First-principles data

Rh(acac)(cod) adsorbed on Rh(111) precovered with 5.1 H per nm², 1.57 nm² cell, acac: acetylacetonate, cod: 1,5-cyclooctadiene by rev-vdW-DF2 -> nearest-neighbor distance from adsorbate Rh to surface Rh 3.03 Å, shortest interfacial C–Rh bond, adsorbate C to surface Rh 2.16 Å, shortest interfacial O–Rh bond, adsorbate O to surface Rh 2.09 Å, length of the longest C-C bond within the adsorbed species 1.54 Å, longest Rh-O bond length in the adsorbate 2.13 Å, longest C-O bond length in the adsorbate 1.39 Å